DFT results

DFT-r2SCAN run on Tl2Zr(PO4)2 [P-3] finished: conduction-band effective mass parallel to the ab plane = 0.71 m₀, electron effective mass along [001] = 2.5 m₀
DFT-r2SCAN run on orthorhombic Ga9Ag2La3 [No. 71] finished: electric field gradient Vzz at Ag = 2.65 ×10²¹ V/m², Ag quadrupolar asymmetry parameter ηQ = 0.13
DFT-r2SCAN run on orthorhombic Mg2HF3 [No. 38] finished: me* = 0.64 m₀
r²SCAN+rVV10 run on monoclinic PdBa2P3 [No. 14] finished: DOS at the Fermi level = 0.40 per eV per atom
DFT-r2SCAN run on monoclinic ZrBaSi2O7 [No. 5] finished: barium 5p occupation number per atom = 5.9, mean energy of the filled barium 5p states measured from the valence band edge = -9.83 eV, zirconium 4d occupation number per atom = 1.7, mean energy of the filled zirconium 4d states measured from the valence band edge = -3.25 eV, silicon 3p occupation number per atom = 0.9, mean energy of the filled silicon 3p states measured from the valence band edge = -4.01 eV
r²SCAN shifted to the HSE06 gap run on monoclinic InF2 [No. 12] finished: n(589 nm) at 12° from c = 1.76, refractive index nb at 589 nm = 1.80, n (λ = 589 nm, E at 46° to a) = 2.04
DFT-r2SCAN run on orthorhombic NpMgSr2S5 [No. 36] finished: a-axis hole effective mass = 3.9 m₀, hole effective mass along the b axis = 11 m₀, c-axis hole mass mh,c = 15 m₀
r²SCAN+rVV10 shifted to the HSE06 gap run on monoclinic C13H10Cl2N2O [No. 15] finished: E_onset (direct absorption, α = 1/μm) = 4.58 eV, theoretical absorption onset relative to the band gap = 0.25 eV, E_onset (direct absorption, α = 10/μm) = 4.62 eV, 589 nm absorption coefficient due to k-conserving transitions = 0.00 per μm, ideal solar cell efficiency for a 0.5 μm thick absorber with direct absorption only = 0.0 %